First-principles data

r²SCAN+rVV10 with PBEsol's Born charges and ε∞ gives TiO2:Sc,P (rutile, 1 Sc_Ti + 1 P_Ti in 16 f.u.) (energetically lowest arrangement found, zero-stress geometry, Fmm2, a_rutile ≤ b_rutile, monodomain at 0 K, strain-clamped) (remark: this method missed its lab check; a very soft mode makes the permittivity uncertain along one axis; functionals disagree on whether it's polar; the cell is polar, so this may be a frozen ferroelectric's response; undoped rutile TiO2 comes out much too soft) a minimum principal static relative permittivity of 128, an intermediate principal static relative permittivity of 328 and a static relative permittivity εr (maximum principal value) of 610.
DFT (PBEsol) predicts that perovskite SrZrO3 with 1 Nb for Zr and 1 N for O in 8 formula units (lowest arrangement found, stress-free, space group P1, pseudocubic axes a ≤ b ≤ c, single domain at 0 K and fixed strain) (remark: the same calculation in r2SCAN+rVV10 missed its lab check; the cell is polar, so this may be a frozen ferroelectric's response) has a minimum principal static relative permittivity of 36.2, an intermediate principal static relative permittivity of 42.1 and a static relative permittivity εr (maximum principal value) of 47.1.
r²SCAN+rVV10 with PBEsol's Born charges and ε∞ predicts that P-substituted anatase TiO2 with 4 of the Ti atoms replaced and 1 removed in every 16 formula units (lowest-energy arrangement identified, zero stress, space group P1, ideal anatase setting with a ≤ b, monodomain, clamped (constant-strain) response at 0 K) (remark: this method missed its lab check) has a minimum principal static relative permittivity of 14.8, an intermediate principal static relative permittivity of 24.6 and a static relative permittivity εr (maximum principal value) of 30.9.
r²SCAN+rVV10 with PBEsol's Born charges and ε∞ gives the perovskite compound NaTaO3 ((111) layer, 0% equibiaxial strain, P21/c monodomain, pc axes a ≤ b ≤ c, constant-strain conditions at 0 K) (remark: this method missed its lab check; functionals give different space groups; its force constants are noisier than usual; the soft mode is very sensitive to the pseudopotentials) a minimum principal static relative permittivity of 104, an intermediate principal static relative permittivity of 126 and a static relative permittivity εr (maximum principal value) of 173.